According to DD-r²SCAN, Fe in an interstitial position in beta-trisilicon tetranitride (total magnetic moment 3 μB for q = -1 and 2 μB for q = -2, metastable configuration at q = -1) (remark: a lower electronic state was found; such values missed their lab check) has a vertical PL energy, conduction band electron captured by the defect at q = -1 of 0.64 eV, a vertical electron photoionization energy of the defect in charge state -2 of 3.16 eV, a vertical emission energy for radiative capture of a hole by the defect in charge state -2 of 3.79 eV and an E<sub>opt</sub> (vertical), hole photoionization to the valence band from charge -1 of 6.31 eV.

At the r2SCAN level, the O self-interstitial in m-hafnium(IV) oxide (total magnetic moment 0 μB for q = +2 and 1 μB for q = +1) (remark: one charge would lose its carrier to a band; such energies were too low in their lab check) shows a vertical PL energy, conduction band electron captured by the defect at q = +2 of 1.25 eV.

At the DD-r²SCAN level, Zr-site Hg in baddeleyite (zirconium(IV) oxide) (total magnetic moment 1 μB for q = -3 and 0 μB for q = -4) (remark: one charge is never the lowest (negative U); it has rearranged away from the named sites; the host also self-traps holes; such values missed their lab check) shows a vertical emission energy for radiative capture of a hole by the defect in charge state -4 of 2.77 eV and an E<sub>opt</sub> (vertical), hole photoionization to the valence band from charge -3 of 5.70 eV.

According to r2SCAN, interstitial Au in 4H-SiC in P63mc (net spin 1 μB at charge 0 and 0 μB at charge -1, in a metastable form at charge 0) (remark: one charge is never the lowest (negative U); such energies were too low in their lab check) has a vertical PL energy, conduction band electron captured by the defect at q = 0 of 0.36 eV, a vertical electron photoionization energy of the defect in charge state -1 of 1.23 eV, a vertical emission energy for radiative capture of a hole by the defect in charge state -1 of 1.37 eV and an E<sub>opt</sub> (vertical), hole photoionization to the valence band from charge 0 of 2.25 eV.

According to DD-r²SCAN, Ir on Al's site in alpha-Al2O3 in R-3c (net spin 1 μB at charge +1 and 0 μB at charge 0) (remark: such values missed their lab check) has a vertical PL energy, conduction band electron captured by the defect at q = +1 of 5.79 eV, a vertical electron photoionization energy of the defect in charge state 0 of 7.89 eV, a vertical emission energy for radiative capture of a hole by the defect in charge state 0 of 2.26 eV and an E<sub>opt</sub> (vertical), hole photoionization to the valence band from charge +1 of 4.35 eV.

According to HSE06, N in an interstitial position in β-gallium sesquioxide in C2/m (total magnetic moment 1 μB for q = +2 and 2 μB for q = +1, metastable configuration at q = +2) (remark: such energies were too low in their lab check) has a vertical PL energy, conduction band electron captured by the defect at q = +2 of 1.08 eV.

At the DD-r²SCAN level, Si-site Re in α-quartz silicon(IV) oxide (total magnetic moment 2 μB for q = +1 and 1 μB for q = 0) (remark: such values missed their lab check) shows a vertical PL energy, conduction band electron captured by the defect at q = +1 of 3.54 eV, a vertical electron photoionization energy of the defect in charge state 0 of 6.55 eV, a vertical emission energy for radiative capture of a hole by the defect in charge state 0 of 4.03 eV and an E<sub>opt</sub> (vertical), hole photoionization to the valence band from charge +1 of 7.04 eV.

According to HISS, Ga-site Be in wurtzite gallium mononitride (total magnetic moment 1 μB for q = 0 and 0 μB for q = -1) (remark: this level is far from its measurements; such values missed their lab check) has a vertical PL energy, conduction band electron captured by the defect at q = 0 of 1.87 eV and an E<sub>opt</sub> (vertical), hole photoionization to the valence band from charge 0 of 2.19 eV.

According to HSE06, Ta on a lattice site in germanium-I (total magnetic moment 1 μB for q = 0 and 2 μB for q = -1) (remark: such energies were too low in their lab check) has a vertical PL energy, conduction band electron captured by the defect at q = 0 of 0.43 eV, a vertical electron photoionization energy of the defect in charge state -1 of 0.49 eV, a vertical emission energy for radiative capture of a hole by the defect in charge state -1 of 0.30 eV and an E<sub>opt</sub> (vertical), hole photoionization to the valence band from charge 0 of 0.36 eV.

According to DD-r²SCAN, a S-vacancy complex in diamond cubic elemental silicon in Fd-3m (total magnetic moment 1 μB for q = +1 and 0 μB for q = 0) (remark: the spin is unsure; a lower electronic state was found; such values missed their lab check) has a vertical PL energy, conduction band electron captured by the defect at q = +1 of 0.28 eV, a vertical electron photoionization energy of the defect in charge state 0 of 0.84 eV, a vertical emission energy for radiative capture of a hole by the defect in charge state 0 of 0.31 eV and an E<sub>opt</sub> (vertical), hole photoionization to the valence band from charge +1 of 0.87 eV.

According to DD-r²SCAN, In-site Ir in zinc-blende indium monophosphide (total magnetic moment 0 μB for q = +2 and 1 μB for q = +1) (remark: such values missed their lab check) has a vertical PL energy, conduction band electron captured by the defect at q = +2 of 0.95 eV, a vertical electron photoionization energy of the defect in charge state +1 of 1.29 eV, a vertical emission energy for radiative capture of a hole by the defect in charge state +1 of 0.18 eV and an E<sub>opt</sub> (vertical), hole photoionization to the valence band from charge +2 of 0.53 eV.

At the DD-r²SCAN level, Ga-site Os in indium gallium zinc oxide in P2/m (cation-ordered structure, total magnetic moment 2 μB for q = +3 and 1 μB for q = +2) (remark: such values missed their lab check) shows a vertical PL energy, conduction band electron captured by the defect at q = +3 of 1.52 eV, a vertical electron photoionization energy of the defect in charge state +2 of 3.49 eV, a vertical emission energy for radiative capture of a hole by the defect in charge state +2 of 0.59 eV and an E<sub>opt</sub> (vertical), hole photoionization to the valence band from charge +3 of 2.57 eV.